We ran r2SCAN on Ca8Mg2In (space group Imm2) and found that its interband ε2 (0.5 eV) is 81, its interband ε2 (0.75 eV) is 43, its interband ε2 (1 eV) is 31, its interband ε2 (1.25 eV) is 21, its interband ε2 (1.5 eV) is 14 and its interband ε2 (2 eV) is 8.0.
When tetragonal Ti₂Ni₂GeSb (space group I4̄2d) is calculated with r2SCAN, the permittivity at 633 nm (ε1) is 22 and the permittivity at 633 nm (ε2) is 17.
We ran r2SCAN+U on Al2MoF9 (space group P-3m1) and found that its net moment is 0.0 μB per atom.
When tetragonal Fe₂Ni₉Sn intermetallic (space group P4/mmm) is calculated with r2SCAN, the states at the Fermi level is 0.54 per eV per atom.